Computed values

At the GGA-PBEsol level, the band of the Ge-O stretch of O bonded to Ge and Hf (mixed with the Hf-O stretch of O bonded to Ge and Hf; the higher in wavenumber of 2 such; one mode per cell) at the reacting site after the step O-H* + Hf(NMe2)4 → O-Hf(NMe2)3* + HNMe2 on Ge(100)-(2×1), with one OH and one H on each dimer, and every OH on the same side of the row (1.3 nm² cell) (remark: not checked against measurements; the product may have lower forms; rough, from few k-points) shows a sum of the two in-plane components of the infrared intensity per cell of 220 km/mol.
According to r²SCAN, a Sn-for-Cd substitution in zinc-blende cadmium monosulfide in F-43m (remark: this charge state isn't settled) has a net atomic charge of Sn from Bader analysis, defect charge state +2 of 1.65 e and a net atomic charge of Sn from Bader analysis, defect charge state 0 of 1.07 e.
According to r2SCAN+rVV10, an N atom (in C8H25N4Zr; bonded to 2 C and Zr; one of 2 alike) of reacted Zr(NMe2)4 (turned into C8H25N4Zr (with H from the slab, on Ga and O)) on amorphous InGaZnO4 surface at a coverage of 6.9 OH per nm² (coverage 0.86 per nm²) (remark: one small patch, and a learned potential made the glass; the surface is metastable, as it has a lower form; other products may be lower) has a length of the N–C bond of 1.45 Å, a length of the N–Zr bond of 2.11 Å and a height above the topmost non-hydrogen atom of the adsorbate-free surface of 2.3 Å.
According to binary-encounter-Bethe (BEB) theory on Hartree-Fock orbitals with an ωB97M-V threshold, gaseous IrOBr (name: bromooxoiridium) (remark: not checked against measurements; Hartree-Fock's electronic state may differ from DFT's) has a maximum total electron ionization cross section σ_max of 9.78 Å² and an electron impact energy at maximum σ_ion of 78 eV.
According to B2GP-PLYP-D3(BJ)//ωB97X-D3(BJ), the gas-phase dissociative ionization e⁻ + MoCl4(NEt2) → MoCl3(NEt2)⁺ + Cl + 2 e⁻ (remark: not checked against measurements; spin-contaminated) has a reaction threshold energy from thermochemistry at 0 K of 9.89 eV.
According to ωB97M-V/SMD//B3LYP-D4 with no outer waters, [Fe(H2O)6]³⁺ + H2NSO3⁻ ⇌ [Fe(H2NSO3)(H2O)5]²⁺ + H2O in water (ligand, in any protonation state: sulfamate) (remark: this method missed its lab check; the method's mean absolute error on like measurements is 8.1 log units) has a log stability constant (log₁₀ K) at 25 °C of 5.2 and a standard-state reaction Gibbs free energy (25 °C) of -29.4 kJ/mol.
According to GGA-PBEsol, Co substituting for Si at the coincidence interface of B20 CoSi(001) with Ta-terminated WC-type TaN(0001) (one antisite atom per 1.54 nm², matched at 8:21 surface cells, rotated by 0°, TaN strained by -0.5% and -1.5%) (remark: not checked against measurements; an idealized interface, with no sites tried inside the TaN; the interface was relaxed in a higher electronic state) has a segregation energy at the most stable site, relative to a substitutional site in bulk CoSi (negative = favorable segregation) of -1.16 eV.
At the r²SCAN level, an In atom (bonded to 6 O at 2.12 to 2.35 Å) in a-InGaZnO (In:Ga:Zn = 5:1:3) (defect-free, quenched sample 1) (remark: such values missed their lab check, which had only other elements; a learned potential made the glass) shows a C_Q (e²qQ/h) of ¹¹⁵In of -149 MHz and an asymmetry parameter of the nuclear quadrupole interaction of 0.37.
At the B2GP-PLYP-D3(BJ)//ωB97X-D3(BJ) level, the gas-phase dissociation ZrBr2 → ZrBr + Br (remark: not checked against measurements; a ground state's spin is unsure) shows a BDE(0 K) of 4.81 eV.
According to GGA-PBEsol, Au2 Ga1 Mg1 in P63/mmc (r2SCAN structure) has a ballistic conductance per unit area across the (0001) plane of 0.355 ×10¹⁵ S/m², a ballistic conductance per unit area across the (10-10) plane of 0.618 ×10¹⁵ S/m², a ballistic conductance per unit area across the (11-20) plane of 0.591 ×10¹⁵ S/m² and a ballistic conductance per unit area across the (10-11) plane of 0.589 ×10¹⁵ S/m².
At the TASK level, near-interface O vacancy in Si2N2O/Si(001) (2.3 Å into the amorphous Si2N2O from interface 2, at a site bonded to 2 Si) (remark: one site in one model; shallow levels aren't counted) shows a charge state stable for all Fermi levels in the Si band gap of 0.00 e.
At the r²SCAN level, an Ag-for-Hf substitution in monoclinic hafnium(IV) oxide (in its lowest form at each charge) (remark: not checked against measurements) shows a relaxation volume (charge state -1, electron reservoir at the VBM) of 3.3 Å³, a defect relaxation volume in charge state -1 at E_F = E_CBM of 2.5 Å³, a slope of defect formation energy vs. (001) biaxial tensile strain, charge state -1, Fermi level at VBM of -139 meV/% and a strain derivative of the defect formation energy under uniaxial tension along [100], charge state -1, Fermi level at the VBM of -25 meV/%.
According to r2SCAN+rVV10, anatase TiO2 with 1 Zn for Ti and 2 F for O in 8 formula units (lowest arrangement found, stress-free, space group P-42m) (remark: not checked against measurements) has an average Ti bond length of 1.938 Å, an effective coordination number (ECN) of titanium of 5.9, an average Zn bond length of 2.047 Å and an effective coordination number (ECN) of zinc of 5.5.
According to RPBE//rev-vdW-DF2, BO_ads → B_ads + O_ads on θ-CuAl2(001), Al-terminated (remark: not checked against measurements) has an energy change of the surface reaction, each species adsorbed on its own of -0.73 eV.
At the LDA level, RP-phase Ca3Ti2O7 ((001) film at 0% biaxial strain, space group Cmc21, the ideal Ruddlesden-Popper cell's axes a ≤ b) (remark: not checked against measurements) shows an a-axis lattice constant of 3.786 Å, a cell length b of 3.786 Å, a c-axis lattice constant of 19.066 Å, a formula unit volume V_fu of 136.68 Å³ and an average M–X–M angle between connected octahedra of 155.1 deg.
According to rev-vdW-DF2, atomic Cl adsorbed on Al/Sc-terminated Al3Sc(111) precovered with 8.6 Cl per nm² (1.16 nm² cell) (remark: this method missed its lab check on clean surfaces) has an E_ad (negative = bound) of -3.55 eV and an adsorption energy relative to that on the clean surface (positive = destabilized) of 0.47 eV.
According to DLPNO-CCSD(T)/CBS//B3LYP-D4 plus ωB97M-V/SMD solvation, the aqueous cleavage of the Si-N bond of Si(NH2)2(OH)-NH2 (a cluster model of silicon nitride) by water (3 further explicit waters, in pure water, an alternative to the lowest path found, associative path) (remark: this method missed its lab check; ωB97M-V's Si-N barriers are far below those from measured etch rates) has a Gibbs free energy barrier at 25 °C (largest rise from the reactants or any preceding minimum) of 70.8 kJ/mol.
At the optB88-vdW//rev-vdW-DF2 level, scission of surface-bound CH3NH2 into surface-bound CH3 and NH2 on the N/Ti termination of TiN(100) (remark: the same calculation in rev-vdW-DF2 missed its lab check) shows an energy barrier for the surface reaction from the adsorbed initial state of 1.98 eV and a transition-state energy referenced to the vapour-phase reactant of 0.90 eV.
According to r²SCAN, a defect pair of a Ge-for-Ga substitution and an O-for-N substitution in hexagonal gallium mononitride (charge 0) has a ⟨q_Bader⟩ over 4 N atoms at 3.2 Å from the defect centre of -1.61 e, a ⟨q_Bader⟩ over 2 N atoms at 3.5 Å from the defect centre of -1.61 e, a ⟨q_Bader⟩ over 2 N atoms at 3.7 Å from the defect centre of -1.60 e and a ⟨q_Bader⟩ over 3 Ga atoms at 4.2 Å from the defect centre of 1.62 e.
At the LDA level, Ca-substituted perovskite SrTiO3 (5 Ca on Sr sites per 8 formula units) (one quasi-random cell, stress-free, space group Pm, pseudocubic axes a ≤ b ≤ c) (remark: not checked against measurements) shows an a-axis lattice constant of 3.797 Å, a cell length b of 3.805 Å, a c-axis lattice constant of 3.810 Å and a formula unit volume V_fu of 55.03 Å³.
At the HSE level, a Cu-for-Hf substitution in ordered Hf0.5Zr0.5O2 in Pc (polar orthorhombic phase, Hf and Zr in alternate (001) planes, charge -1, spin 1, about C1 symmetry, nucleus: Zr with 7 O at 2.04 to 2.28 Å, 3.5 Å from the atom with the most spin) (remark: hardly checked against measurements for such a metal; the isotropic part is numerically unsure by about 3 MHz; the isotropic part lacks core polarization) shows an isotropic hyperfine parameter a for zirconium-91 of -3.81 MHz.
At the optB88-vdW//rev-vdW-DF2 level, SiH2I2/MoSi2(10-11) (hexagonal phase, Si termination) (remark: the same calculation in rev-vdW-DF2 missed its lab check on binding energies) shows a harmonic-oscillator adsorption free energy at 10 Pa, 200 °C of 0.55 eV, a harmonic-oscillator adsorption free energy at 10 Pa, 300 °C of 0.81 eV and a harmonic-oscillator adsorption free energy at 10 Pa, 400 °C of 1.06 eV.
At the PBE0-D3(BJ)//ωB97X-D3(BJ) level, the removal of NH2 from gaseous AlF(NH2) to leave AlF (remark: not checked against measurements) shows a BDE(0 K) of 2.39 eV.
According to harmonic transition-state theory on RPBE//rev-vdW-DF2, the reaction TaCl5* + H* → TaCl4* + HCl* on N-terminated ε-TaN(10-11) (remark: a much lower path may exist; probably too high; only an estimate, as no saddle converged; a reactant or product has no intact minimum) has a 200 °C forward rate constant per site at unit coverages, log10(k/s⁻¹) of -8.2, a 300 °C forward rate constant per site at unit coverages, log10(k/s⁻¹) of -4.2 and a 400 °C forward rate constant per site at unit coverages, log10(k/s⁻¹) of -1.4.